Task: estimate the HSE06 result for Hf-site Ti (Ti_Hf) in baddeleyite-type hafnium dioxide (charge -1, spin 1/2, about C1 symmetry, nucleus: Hf with 7 O at 2.07 to 2.26 Å, 3.42 Å from the atom with the most spin) (remark: hardly checked against measurements for such a metal; the isotropic part lacks core polarization).
Answer: A_iso(¹⁷⁷Hf) 4.64 MHz and ¹⁷⁷Hf anisotropic hyperfine parameter b (A∥ = a + 2b) -0.13 MHz